First-principles data

With MACE-MPA-0 (machine-learned potential), we obtain for CoCu₄Ni₂ (Imm2) (ε_[010] = +1.5%, uniaxial) an energy relative to the unstrained cell of 0.835 meV/atom and a uniaxial stress, positive in tension of 1.596 GPa.
Calculations on In₈S₂Se₃Te₃ (Pm) (+2% equibiaxial strain in (001)) with r2SCAN+D3(BJ) yield an energy relative to the unstrained cell of 5.724 meV/atom and a mean in-plane stress, positive in tension of 1.448 GPa.
With SevenNet-l3i5+D3(BJ) (machine-learned potential), we obtain for ordered Na₀.₂₅Li₁.₇₅O (Cm) (+1% equibiaxial strain in (010)) an energy relative to the unstrained cell of 0.788 meV/atom and a mean in-plane stress, positive in tension of 1.434 GPa.
Calculations on Se₅Te₄ (P1) (+0.75% equibiaxial strain in (100)) with DFT (PBEsol) yield an energy relative to the unstrained cell of 0.540 meV/atom and a mean in-plane stress, positive in tension of 0.450 GPa.
Calculations on HfO₈Si₂Sn (I-4m2) (ε_[001] = -1.5%, uniaxial) with MACE-MPA-0 (machine-learned potential) yield an energy relative to the unstrained cell of 2.787 meV/atom and a uniaxial stress, positive in tension of -5.452 GPa.
With SevenNet-l3i5 (machine-learned potential), we obtain for AlGaO₃ (R3c) (ε_[0001] = -2%, uniaxial) an energy relative to the unstrained cell of 3.872 meV/atom and a uniaxial stress, positive in tension of -6.574 GPa.
Calculations on GeNi₂Pd₂Si₃ (Pm) (under biaxial strain of +3% in the (001) plane, other dimensions fixed) with PET-OMat-S (machine-learned potential) yield an energy relative to the unstrained cell of 23.15 meV/atom and a mean in-plane stress, positive in tension of 8.235 GPa.
With PET-OMAD-S (machine-learned potential), we obtain for C₈Hf₂Ta₃V₃ (Pm) (+2% equibiaxial strain in (100)) an energy relative to the unstrained cell of 14.97 meV/atom and a mean in-plane stress, positive in tension of 11.23 GPa.